Computed values

YSbO4 (space group P-1, triclinic) was studied in DD-r²SCANH with spin-orbit coupling, where its lowest direct band-to-band transition energy minus band gap in DD-r2SCANH equals 0.08 eV.

Within DD-r²SCANH with spin-orbit coupling, BaZn2O3 (space group Immm, orthorhombic) is found to have a lowest direct band-to-band transition energy minus band gap in DD-r2SCANH of 0.58 eV.

Within DD-r²SCANH, CsSmCdTe3 (space group Cmcm, orthorhombic) (remark: 4f levels left out) is found to have a lowest direct band-to-band transition energy minus band gap in DD-r2SCANH of 0.07 eV.

Within DD-r²SCANH with spin-orbit coupling, LiCd2InS4 (space group Cm, monoclinic) is found to have a lowest direct band-to-band transition energy minus band gap in DD-r2SCANH of 0.00 eV.